Computed values

When a neutral Cu interstitial (Cu$_{i}$) in Cu$_3$TiS$_4$ [P$\bar{4}$3m] (32-atom simulation cell, with respect to the elemental phases) is calculated with PBEsol, the defect formation enthalpy ΔH$_f$ is -0.55 eV.
When a Ga dopant on a Sn site (GaSn) (7-fold site) in Sn$_7$Co$_3$ [Im$\bar{3}$m] (1/28 substitution) is calculated with LDA, the D(E) averaged from about 0.4 eV below to about 0.4 eV above E$_F$ is 0.464 states/eV per atom.
We ran r2SCAN on a Ta dopant on a Cu site (Ta$_{Cu}$) in ilmenite-type VCuO$_3$ [R$\bar{3}$] (1/8 substitution) and found that its unit cell dimension a is 4.985 Å, its c is 14.03 Å, its average distance from the dopant site to its 6 nearest neighbors is 2.001 Å and its volumetric strain based on volume per atom is 2.050 %.
When a neutral F vacancy (VF) (site 3 of 3) in CoCaF$_5$ [C2/c] (periodic cell with 28 atoms) is calculated with HSE06 (remark: not the ground state), the total spin moment per cell is 15 μB and the largest local magnetic moment (spin contribution) is 3.319 μB.